Calculated properties

A substitutional tellurium atom next to a substitutional platinum atom in diamond cubic elemental silicon (in its lowest form at each charge) was studied in r²SCAN, where its (2+/1+) charge transition level above the VBM equals 0.10 eV, its rate of change with pressure of ET − EV for the (+2/+1) level equals -1 meV/GPa and its pressure coefficient of EC − ε(+2/+1) equals -17 meV/GPa.
Within HSE06, vanadium incorporated on the indium sublattice in AlInP2 [No. 115] (remark: less sure for a partly filled d or f shell; this method missed its lab check) is found to have a (0/1−) charge transition level above the VBM of 1.62 eV and a (0/1−) charge transition level below the CBM of 0.64 eV.
Within r²SCAN, an extra Ir atom in silicon-rich hydrogenated amorphous silicon nitride (SiN:H) with 13% H (mean over cells' lowest sites) (remark: not checked against measurements; the glass is a bond-switching model; a charge between them is left out, as it didn't stay on the guest; inside a band) is found to have a (3+/1+) charge transition level above the VBM of -0.12 eV.
Within DD-RSH-CAM, N on O's site in bixbyite In2O3 [Ia-3] (remark: an unsure finite-size correction; the host's gap may be too wide; this method missed its lab check) is found to have a (5+/3+) charge transition level above the VBM of 1.54 eV and a (5+/3+) charge transition level below the CBM of 2.13 eV.